DFT results

1. P42/nmc HfO2 containing 12.5 cation% Mo and compensating cation vacancies on 6.25% of the cation sites, fully relaxed, single Hf26Mo4O64 SQS: DFT-HSE06 (remark: not checked against measurements; the tetragonal cell is distorted, and is tetragonal only on average) direction-averaged optical permittivity 4.51
2. (101) surface of α-cristobalite SiO2 with a single-silanol density of 4.9 nm⁻², C atom (in C12H30HfN3; bonded to 2 H, N and C; one of 6 alike) of the adsorbed product of the step O-H* + Hf(NEt2)4 → O-Hf(NEt2)3* + HNEt2, adsorbed at a surface density of 0.61 × 10¹⁴ per cm²: PBEsol ΔSCF on r2SCAN+rVV10 geometries (remark: its lab check passed, but had no case like this; the product may have lower forms) C 1s core ionization energy (relative to the vacuum level of the surface with no adsorbate, calibrated using one experimental peak) 290.51 eV
3. L12 AuCu3 (Pm-3m): PBEsol + Boltzmann transport with electron-phonon scattering (remark: the same calculation in r2SCAN missed its lab check on Hall coefficients for a constant mean free path) initial slope dρ_H/dB of the ordinary Hall resistivity at 295 K (negative if electron-like) 0.612 ×10⁻¹⁰ m³/C, phonon-limited Hall mobility μH at 295 K 20 cm²/(V s)
4. P21/c-phase HfO2 with 3.12% of the cation sites taken by Sc and 1.56% of the anion sites taken by F, fully relaxed, single Hf31ScO63F SQS: DFT-PBEsol (remark: not checked against measurements) minimum pseudocubic lattice parameter 5.100 Å, intermediate pseudo-cubic cell parameter 5.172 Å, longest cell edge in the pseudocubic setting 5.273 Å
5. amorphous In-Ga-Zn oxide (In:Ga:Zn = 1:3:6), Ga atom (neighbours O at 1.83, 1.92, 1.92 and 2.12 Å; nearest metal In at 2.94 Å; 1.5 Å from the defect) at an O vacancy (charge +1; the missing O was bonded to 2 Ga and 1 Zn; nearest metals Ga at 1.5 Å, Ga at 1.6 Å, Zn at 3.0 Å, Zn at 3.1 Å and Zn at 3.5 Å): LAK on r2SCAN geometries (remark: a learned potential made the glass; this form is never the stable one in HSE06) local s spin magnetization inside the PAW sphere 0.032 electrons, α minus β p-electron population in the atom's PAW sphere 0.031 electrons, d-orbital spin population in the atom's PAW sphere 0.011 electrons
6. aqueous-phase oxidation of the Ge-H bond in the GeH(GeH3)(OH)-H cluster model of Ge by the HO2⁻ anion, microsolvated by 3 additional H2O, c(etchant) = 1 mol/L, oxidation in multiple steps: ωB97M-V/SMD//B3LYP-D4 (remark: this method missed its lab check; the change with temperature is unreliable; probably too high, as this functional overestimates saddles with a long O-O bond; ωB97M-V's barriers for Ge and SiGe are far above those from measured etch rates) maximum Gibbs energy rise from the reactants or any minimum to a later transition state at 80 °C 121.2 kJ/mol, lg(k/s⁻¹) per bond from Eyring theory at 80 °C and c(etchant) = 1 mol/L -5.1
7. polar orthorhombic (Pca21) Hf0.5Zr0.5O2 with Gd on 12.5% of the cation sites and Nb on 12.5% of the cation sites, stress-free, one quasi-random Hf12Zr12Gd4Nb4O64 cell, uniform polarization reversal with oxygen crossing the cation planes, through Pbcm: DFT (LDA) (remark: the same calculation in r2SCAN+rVV10 missed its lab check; real films switch at far lower fields) forward-switching intrinsic Ec, from the steepest gradient of the energy–polarization path 15.1 MV/cm, theoretical intrinsic coercivity from the steepest slope of the polarization-reversal path, backward 16.1 MV/cm
8. polar orthorhombic (Pca21) Hf0.5Zr0.5O2 with Sr on 6.25% of the cation sites and compensating vacancies on 3.12% of the O sites, (001) film at 0% biaxial strain, one quasi-random Hf15Zr15Sr2O62 cell, single domain, axis 1 the long one and 3 along the polarization as counted from fluorite: DFT (LDA) (remark: not checked against measurements) effective piezoelectric coefficient d33,f of a clamped film along the film normal -4.55 pm/V
9. a Si dangling bond (backed by two N and one O) near the interface of Si4O5N2 on Si(001), 1.9 Å into the amorphous Si4O5N2 from interface 1: DFT-HSE06 (remark: one site in one model) total spin magnetization in charge state +1 0.00 μB, shortest bond length of the Si atom, to O, charge state +1 1.597 Å, IAO atomic charge of Si for the defect in charge state +1 1.62 e
10. amorphous Al2O3 film surface with an areal OH density of 7.2/nm², WCl5 adsorbed on a full inhibitor layer of (dimethylamino)trimethylsilane (bound by SiMe3(NMe2) + H* → SiC3H9* + C2H7N; 2.7 per nm²), lateral cell area: 1.11 nm²: r2SCAN+rVV10 (remark: one patch of a glass that a learned potential made; the slab has a lower form) shortest adsorbate–surface Cl–H distance (Cl of the adsorbate, H of the surface) 2.43 Å, elevation of the precursor's W above the highest non-hydrogen atom of the undisturbed layer 0.5 Å, net Bader charge of the adsorbed molecule -0.01 e
11. interstitial Cl in amorphous In-Ga-Zn oxide (In:Ga:Zn = 1:2:1), at a site where it rests at charge -1 as a chloride ion, with Cl bonded to Ga at 2.32 Å, Zn at 2.70 Å, Zn at 2.79 Å, Fermi level at the conduction band minimum, against ½Cl2: HSE06 (relaxed in HSE06) (remark: a learned potential made the glass; not checked against measurements; one site in one model) energy required to form the defect in charge state -1 -0.66 eV
12. the aqueous cleavage of the Si-Si bond of Si(OH)3-SiH2OH (a cluster model of silicon) by OH⁻, 3 further explicit waters, etchant at 1 mol/L, associative path: r2SCAN-D4/SMD//B3LYP-D4 (remark: this method missed its lab check) maximum Gibbs energy rise from the reactants or any minimum to a later transition state at 25 °C 55.3 kJ/mol, lg(k/s⁻¹) per bond from Eyring theory at 25 °C and c(etchant) = 1 mol/L 3.1
13. beta-N4Si3 (P63/m), vacant Si site, charge 0, spin 1, about Cs symmetry, nucleus: Si with 4 N at 1.70 to 1.74 Å, 1.7 Å from the atom with the most spin, mean of 2 alike: r2SCAN on HSE06 geometries (remark: the isotropic part lacks core polarization) isotropic part of the ²⁹Si hyperfine tensor 16.1 MHz, A_dip(²⁹Si) (A∥ = A_iso + 2A_dip) -0.39 MHz
14. elementary step CH3CH(CH3)NH2* + * → CH3C(CH3)NH2* + H* on Rh(111): optB88-vdW//rev-vdW-DF2 (remark: the same calculation in rev-vdW-DF2 missed its lab check) intrinsic activation energy of the surface step, from the adsorbed reactant 0.89 eV, Ea,app (from the gas-phase reactant) -0.60 eV
15. zinc blende AlN with La on 4.17% of the cation sites, stress-free, one quasi-random Al46La2N48 cell: DFT (LDA) (remark: not checked against measurements) relative energy with respect to the wurtzite phase 50.6 meV per formula unit
16. amorphous In-Ga oxide (In:Ga = 2:1), Ga atom (bonded to 4 O at 1.83 to 1.94 Å), defect-free, quenched sample 1: LAK on r2SCAN geometries (remark: such values missed their lab check; a learned potential made the glass) quadrupole interaction constant C_Q of the ⁷¹Ga nucleus 19.4 MHz
17. bare amorphous InGaZnO4, surface Zn atom (bonded to 3 O, and to F of the adsorbate; 1.6 Å below the adsorbate-free surface's top heavy atom) beside reacted NF3 (split into NO (with O from the slab, on O), F (on In and Zn) and 2 × F (on Ga)), coverage 0.86 per nm²: r2SCAN ΔSCF on r2SCAN+rVV10 geometries (remark: its lab check passed, but had no case like this; one small patch, and a learned potential made the glass; other products may be lower) ΔEB(Zn 2p3/2) relative to the substrate line 0.95 eV, initial-state part of BE(Zn 2p3/2) − BE(substrate Zn 2p3/2) 0.60 eV, core-hole screening contribution to the Zn 2p3/2 BE shift relative to the substrate signal 0.35 eV
18. CH2CHCHO/Cu(111) adsorption system: detailed balance with unit sticking on optB88-vdW//rev-vdW-DF2 (remark: the same calculation in rev-vdW-DF2 missed its lab check on binding energies) log10 k_des(200 °C) in s⁻¹ 9.7, log10 k_des(300 °C) in s⁻¹ 11.1, log10 k_des(400 °C) in s⁻¹ 12.0
19. Si2N2O (Cmc21), vacancy of O next to a vacancy of Si, charge -3, spin 1/2, about C1 symmetry, nucleus: N with 3 Si at 1.72 to 1.74 Å, 1.74 Å from the atom with the most spin: PBEsol on HSE06 geometries isotropic ¹⁴N hfcc 22.7 MHz, dipolar hyperfine coupling T of ¹⁴N (A∥ = A_iso + 2T) 3.13 MHz, ¹⁴N nuclear quadrupole coupling constant -2.10 MHz, N↑ − N↓ in the atom's Voronoi cell 0.066 electrons
20. 4H-CSi (P63mc), interstitial C neighboring substitutional P on the Si site, 4H, q = -1, Si site (4 × C at 1.89–1.90 Å): DFT-r2SCAN net Bader charge of one silicon atom located 2.7 Å from the centre of the defect 2.78 e, net Bader charge of one silicon atom located 2.8 Å from the centre of the defect 2.77 e, net Bader charge of one silicon atom located 3.1 Å from the centre of the defect 2.76 e, Si Bader charge averaged over 2 atoms located 3.2 Å from the center of the defect 2.76 e, C Bader charge averaged over 2 atoms located 3.2 Å from the center of the defect -2.72 e, Si Bader charge averaged over 2 atoms located 3.6 Å from the center of the defect 2.74 e
21. a-HfF4, reaction HfBr4* → Hf vacancy + HfBr4(g) at a top Hf atom (originally bonded to 6 F), lateral cell area of 1.39 nm²: RPBE//r2SCAN+rVV10 (remark: not checked against measurements; a state may be metastable; one site of one small amorphous model) etch product desorption energy -0.83 eV
22. gaseous TaHF2, name: difluorohydridotantalum: binary-encounter-Bethe (BEB) theory on Hartree-Fock orbitals with an ωB97M-V threshold (remark: not checked against measurements; Hartree-Fock's electronic state may differ from DFT's; a ground state's spin is unsure) total electron-impact ionization cross section at 10 eV 0.177 Å², total electron-impact ionization cross section at 12 eV 0.500 Å², total electron-impact ionization cross section at 15 eV 1.18 Å², total electron-impact ionization cross section at 20 eV 2.34 Å², total electron-impact ionization cross section at 30 eV 4.34 Å², total electron-impact ionization cross section at 50 eV 6.01 Å²
23. clean (0001) surface of ruthenium, reaction [C2H5O]* + HfCp(NMe2)3 → NMe2* + [C2H5O]Hf(C5H5)(NMe2)2 (HfCp(NMe2)3 = (cyclopentadienyl)tris(dimethylamido)hafnium) at a full inhibitor layer of ethanol (bound by EtOH → C2H5O* + ½ H2; 5.7 per nm²), lateral cell area: 1.57 nm²: r2SCAN+rVV10 (remark: not checked against measurements; a lower path may exist; an inhibitor lifts off the surface, over an unknown barrier; from a constrained structure, not a true saddle) ETS − E(separated reactants) 1.14 eV, reaction barrier from the adsorbed state 1.78 eV
24. amorphous In-Ga-Zn oxide (In:Ga:Zn = 2:1:1), Ga atom (neighbours O at 1.84, 1.85, 1.86, 2.08 and 2.11 Å; nearest metal Zn at 2.87 Å; 2.54 Å from the defect) at interstitial H (charge +1; as a hydroxyl; nearest metals Zn at 2.5 Å, Ga at 2.5 Å, In at 2.6 Å, Ga at 2.7 Å and In at 2.8 Å): HSE06 on r2SCAN geometries (remark: such values missed their lab check; a learned potential made the glass; the sign means little, as η is near 1) quadrupole interaction constant C_Q of the ⁷¹Ga nucleus 21.9 MHz, quadrupole asymmetry parameter η 0.97
25. Ga(NMe2)3 adsorbed on bare β-Ga2O3(010), coverage 0.73 per nm², reacted: split into GaC4H12N2 (on Ga and O) and C2H6N (on Ga), 1 Ga-N bond opened: RPBE-D3//r2SCAN+rVV10 (remark: not checked against measurements; counts from the monomer, though the vapour can be largely dimers; the surface is metastable, as it has a lower form; other products may be lower) reactive adsorption energy relative to the gas-phase molecule (negative = exothermic) -4.06 eV
26. first-order saddle point on the gas-phase ligand-exchange pathway from TiI4 + SiH2Cl2 to TiHI3 + SiHCl2I, singlet reaction channel: ωB97X-D3(BJ) magnitude of the imaginary vibrational frequency 62 cm⁻¹, internuclear distance R(Ti–Si) of the additional bond between the two reactant fragments 3.16 Å, Mayer bond order of the additional Ti–Si bond between the two reactants 0.20, net charge of the first reactant fragment from Hirshfeld population analysis 0.14 e
27. 5-atom tungsten cluster supported on bare β-Mo2N(001), putative global minimum, unreacted with the surface: RPBE (remark: the same calculation in r2SCAN+rVV10 missed its lab check; rests on an intact structure that is metastable against reacting with the surface) cluster binding energy per atom vs. separated adatoms on the surface (positive = bound) 1.08 eV, energy cost of splitting off one atom as an isolated adatom 1.53 eV, energy per metal atom referenced to the bulk phase of the metal 1.87 eV, Eb/n relative to isolated gas-phase atoms (positive = bound) 5.79 eV, fragmentation energy into adsorbed clusters of 3 and 2 atoms 2.78 eV
28. AsIn (F-43m), substitutional Sc on the In site at the (111) intrinsic stacking fault, charge state 0: r2SCAN (VASP) ΔV_rel at a site remote from the fault plane -0.6 Å³
29. diamond (C), substitutional S impurity: DD-RSH-CAM nearest-neighbor S-C distance (charge state +2) 1.70 Å, S off-site displacement, q = +2 0.00 Å, nearest-neighbor S-C distance (charge state +1) 1.70 Å, S off-site displacement, q = +1 0.09 Å, nearest-neighbor S-C distance (charge state 0) 1.71 Å, S off-site displacement, q = 0 0.22 Å
30. thermal ALD process for IrAl with Ir(CH2CHCH2)3 as the first precursor and Al(C2H5)3 as the second reactant on Al- and Ir-co-terminated IrAl(110), doses: 10 Pa for 2 s then 100 Pa for 10 s, with 5 s purges: a mean-field microkinetic model on r2SCAN+rVV10//rev-vdW-DF2 (worse than guessing on published processes) (remark: this model missed its lab check; the model has no sink for the precursor's carbon, so any that stays limits growth; the cycles deposit an excess of the co-reactant's metal, with solid C favoured; the co-reactant alone keeps depositing its own metal) net GPC (Al, 400 °C) 5.2 atoms/nm², net GPC (Ir, 400 °C) 0.0063 atoms/nm²
31. bond-breaking step that turns adsorbed CHNH into adsorbed CNH plus hydrogen adatom on Al/Co-terminated CoAl(110): RPBE//rev-vdW-DF2 (remark: not checked against measurements) reaction energy with each species adsorbed separately -0.05 eV
32. perovskite SrTiO3 with 3 Ba for Sr in 4 formula units, lowest arrangement found, (001) film clamped to the lattice of SrVO3, space group P4mm: r2SCAN+rVV10 (remark: not checked against measurements; functionals give different forms of the perovskite cell; for one orientation of the dopants) strain energy with respect to the stress-free structure 150.0 meV per formula unit, average in-plane stress σ_avg (> 0 for tension) -10.3 GPa, applied biaxial strain (positive for tension) -4.02 %